Simulation summary

r2SCAN+D3(BJ)-ATM+SOC predicts that a neutral V_Cu center (13-fold site) in TaCu3 (space group P4/mmm) (32-atom host supercell) has a density of states within about 0.4 eV of the Fermi level of 0.573 states/eV per atom.